Computed values

We ran PET-MAD-S 1.6 (machine-learned potential) on Mo1 N2 Ti1 [P-6m2] and found that its lowest zone-center optical phonon frequency (negative if imaginary) is 123.2 cm⁻¹.

When CsCl-type MgLa (biaxial ε∥ = -2%, (001) plane) is calculated with r²SCAN+D3(BJ)-ATM, the density of electronic states g(E) within roughly 0.2 eV on either side of the Fermi level is 0.981 states/eV per atom, the Fermi-surface average of vF is 3.777 10⁵ m/s, the strain energy Es is 3.468 meV/atom and the ⟨σ∥⟩ (tension positive) is -0.898 GPa.

We ran PBE on bismuth orthovanadate [Cmmm] (remark: doubtful: the gap is so narrow that the bands may be crossed or inverted) and found that its calculated band gap is 0.05 eV.

We ran r2SCAN on F8 Mn2 Sr1 [I422] and found that its magnetic moment is 0.00 Bohr magnetons per atom.

When Au2 I1 O3 [R-3m] (at 4 GPa) is calculated with PBEsol, the a is 6.543 Å, the unit-cell edge length c is 15.63 Å, the volumetric mass density is 9.783 g/cc, the avg. NN distance rNN is 2.174 Å, the d_min(O–first shell) is 2.015 Å and the maximum first-shell bond length around oxygen is 2.242 Å.

We ran PBE on B1 N2 Sc1 [Cm] (biaxial ε∥ = -2%, (001) plane) (remark: doubtful) and found that its direction-averaged hole mass mh (harmonic mean) is 0.752 m0.

When C54 TiSi2 [Fddd] (-1% uniaxial strain along [001]) is calculated with PBE, the maximum first-shell bond length around titanium is 2.783 Å and the average transverse strain is 0.149 %.

When Ge1 La1 Sc1 [I4/mmm] is calculated with PBEsol, the cell volume per atom is 24.8 Å^3/atom.